Calculated properties

amorphous oxide with a metal composition of In:Ga:Zn = 5:1:3, In atom (bonded to 6 O at 2.04 to 2.41 Å), melt-quench model no. 5, without defects by LAK on r2SCAN geometries (remark: such values missed their lab check, which had only other elements; a learned potential made the glass) -> quadrupole coupling constant C_Q of ¹¹⁵In 292 MHz
amorphous In-Ga-O with In:Ga = 3:1, In atom (bonded to 5 O and 1 H; to 5 O without the defect; 2.18 Å from the defect) at an O vacancy with one H 2.3 Å away (charge -1; as H on metal; the missing O was bonded to 3 In; the metals nearest to the vacant site are In at 1.3 Å, In at 2.0 Å, In at 2.5 Å, In at 3.7 Å and In at 3.8 Å) by HSE06 on r2SCAN geometries (remark: such values missed their lab check, which had only other elements; a learned potential made the glass; the structure isn't a minimum in HSE06; it may ionize in a larger cell; metals trap two of the electrons, and in HSE06 such forms are almost never as stable as charge +1) -> quadrupole coupling constant C_Q of ¹¹⁵In 171 MHz
amorphous In-Ga-O with In:Ga = 1:2, In atom (bonded to 6 O; 3.19 Å from the defect) at an O vacancy holding two H (charge +2; as one H on metal and a hydroxyl; the missing O was bonded to 1 In and 2 Ga; nearest metals Ga at 1.9 Å, In at 2.2 Å, Ga at 2.5 Å, Ga at 2.8 Å and Ga at 3.6 Å) by DFT (r2SCAN) (remark: such values missed their lab check, which had only other elements; a learned potential made the glass) -> quadrupole coupling constant C_Q of ¹¹⁵In -254 MHz, EFG tensor asymmetry 0.53
amorphous In-Ga-O with In:Ga = 2:1, In atom (bonded to 5 O; 2.67 Å from the defect) at interstitial H (charge +1; as a hydroxyl; nearest metals In at 2.3 Å, In at 2.6 Å, In at 2.7 Å, In at 2.7 Å and Ga at 3.0 Å) by DFT (r2SCAN) (remark: such values missed their lab check, which had only other elements; a learned potential made the glass) -> quadrupole coupling constant C_Q of ¹¹⁵In 188 MHz, EFG tensor asymmetry 0.65
amorphous In-Zn-O with In:Zn = 1:2, In atom (bonded to 5 O; 3.28 Å from the defect) at an O vacancy (charge 0; the missing O was bonded to 5 Zn; nearest metals Zn at 1.7 Å, Zn at 1.8 Å, Zn at 2.0 Å, Zn at 2.1 Å and Zn at 2.5 Å) by LAK on r2SCAN geometries (remark: such values missed their lab check, which had only other elements; a learned potential made the glass; it may ionize in a larger cell) -> quadrupole coupling constant C_Q of ¹¹⁵In -177 MHz
amorphous In-Zn-O with In:Zn = 1:3, In atom (with a share of the trapped electrons; neighbours O at 2.21, 2.24 and 2.31 Å; nearest metal Zn at 2.84 Å; 2.73 Å from the defect) at interstitial H (charge -1; as a hydroxyl; nearest metals Zn at 2.3 Å, Zn at 2.4 Å, Zn at 2.4 Å, In at 2.7 Å and Zn at 2.8 Å) by HSE06 on r2SCAN geometries (remark: such values missed their lab check, which had only other elements; a learned potential made the glass; it may ionize in a larger cell; metals trap two of the electrons, and in HSE06 such forms are almost never as stable as charge +1; includes a lasting rearrangement of the glass) -> quadrupole coupling constant C_Q of ¹¹⁵In 338 MHz, EFG tensor asymmetry 0.51
amorphous In-Zn oxide (In:Zn = 2:1), In atom (bonded to 6 O at 2.09 to 2.42 Å), defect-free, quenched sample 7 by LAK on r2SCAN geometries (remark: such values missed their lab check, which had only other elements; a learned potential made the glass) -> quadrupole coupling constant C_Q of ¹¹⁵In 217 MHz
amorphous In-Zn-O with In:Zn = 5:1, In atom (bonded to 5 O; to 6 O without the defect; 3.64 Å from the defect) at an O vacancy holding two H (charge 0; as two H on metals; the missing O was bonded to 3 In; nearest metals In at 1.8 Å, In at 2.2 Å, In at 2.3 Å, In at 3.1 Å and In at 3.3 Å) by HSE06 on r2SCAN geometries (remark: such values missed their lab check, which had only other elements; a learned potential made the glass; includes a lasting rearrangement of the glass) -> quadrupole coupling constant C_Q of ¹¹⁵In 214 MHz
amorphous In-Zn-O with In:Zn = 1:1, In atom (bonded to 5 O at 2.02 to 2.29 Å), melt-quench model no. 5, without defects by LAK on r2SCAN geometries (remark: such values missed their lab check, which had only other elements; a learned potential made the glass) -> quadrupole coupling constant C_Q of ¹¹⁵In -294 MHz
amorphous oxide with a metal composition of In:Ga:Zn = 4:2:3, In atom (bonded to 5 O; 3.53 Å from the defect) at an O vacancy holding one H (charge -1; as H on metal; the missing O was bonded to 1 In, 1 Ga and 1 Zn; nearest metals Ga at 1.8 Å, Zn at 2.5 Å, In at 2.6 Å, Zn at 3.0 Å and In at 3.5 Å) by LAK on r2SCAN geometries (remark: such values missed their lab check, which had only other elements; a learned potential made the glass; it may ionize in a larger cell; metals trap two of the electrons, and in HSE06 such forms are almost never as stable as charge +1) -> quadrupole coupling constant C_Q of ¹¹⁵In -180 MHz
amorphous oxide with a metal composition of In:Ga:Zn = 1:4:1, In atom (bonded to 5 O; to 6 O without the defect; 2.60 Å from the defect) at an O vacancy (charge +2; the missing O was bonded to 1 In and 2 Ga; nearest metals Ga at 2.6 Å, In at 2.6 Å, Ga at 2.8 Å, Ga at 3.0 Å and Ga at 3.2 Å) by HSE06 on r2SCAN geometries (remark: such values missed their lab check, which had only other elements; a learned potential made the glass; the sign means little, as η is near 1) -> quadrupole coupling constant C_Q of ¹¹⁵In 267 MHz
amorphous oxide with a metal composition of In:Ga:Zn = 1:2:1, In atom (with a share of the trapped electrons; neighbours O at 2.14, 2.25, 2.35, 2.54 and 2.54 Å; nearest metal Ga at 2.70 Å; 3.58 Å from the defect) at interstitial H (charge -1; as a hydroxyl; nearest metals Zn at 2.5 Å, Zn at 2.5 Å, Ga at 2.6 Å, Ga at 2.6 Å and Ga at 2.9 Å) by LAK on r2SCAN geometries (remark: such values missed their lab check, which had only other elements; a learned potential made the glass; metals trap two of the electrons, and in HSE06 such forms are almost never as stable as charge +1; includes a lasting rearrangement of the glass) -> quadrupole coupling constant C_Q of ¹¹⁵In -467 MHz, EFG tensor asymmetry 0.15
glassy In₂O₃, In atom (bonded to 5 O at 2.06 to 2.30 Å), melt-quench model no. 5, without defects by r2SCAN with semicore states (remark: such values missed their lab check, which had only other elements; a learned potential made the glass) -> quadrupole coupling constant C_Q of ¹¹⁵In 210 MHz
amorphous In-Ga-Zn oxide (In:Ga:Zn = 3:1:1), In atom (bonded to 5 O at 2.05 to 2.41 Å), defect-free, quenched sample 8 by r2SCAN with semicore states (remark: such values missed their lab check, which had only other elements; a learned potential made the glass) -> quadrupole coupling constant C_Q of ¹¹⁵In 137 MHz
amorphous In-Ga oxide (In:Ga = 1:5), In atom (bonded to 4 O; to 5 O without the defect; 2.97 Å from the defect) at interstitial H (charge +1; as a hydroxyl; nearest metals Ga at 2.4 Å, Ga at 2.5 Å, Ga at 2.9 Å, In at 3.0 Å and Ga at 3.1 Å) by LAK on r2SCAN geometries (remark: such values missed their lab check, which had only other elements; a learned potential made the glass; includes a lasting rearrangement of the glass) -> quadrupole coupling constant C_Q of ¹¹⁵In 346 MHz
amorphous oxide with a metal composition of In:Ga:Zn = 3:2:1, In atom (bonded to 5 O; to 6 O without the defect; 2.78 Å from the defect) at an O vacancy with one H 6.8 Å away (charge +1; as H on metal; the missing O was bonded to 2 In, 1 Ga and 1 Zn; the metals nearest to the vacant site are Zn at 1.9 Å, In at 1.9 Å, Ga at 2.3 Å, In at 2.5 Å and In at 3.4 Å) by DFT (r2SCAN) (remark: such values missed their lab check, which had only other elements; a learned potential made the glass; includes a lasting rearrangement of the glass) -> quadrupole coupling constant C_Q of ¹¹⁵In 264 MHz, EFG tensor asymmetry 0.42